rhombohedral GeSb2Te4 (space group No. 166), neutral Sb-site vacancy, cell size N_atoms = 28 / DFT (PBEsol) / near-Fermi-level density of states (DOS, window half-width ≈ 0.4 eV): 0.508 states/eV per atom
tetragonal Ca2Rh4InSb3 (space group No. 115), neutral Sb-site vacancy (4-fold site), cell size N_atoms = 30 / vdW-DF-C09 / near-Fermi-level density of states (DOS, window half-width ≈ 0.4 eV): 0.605 states/eV per atom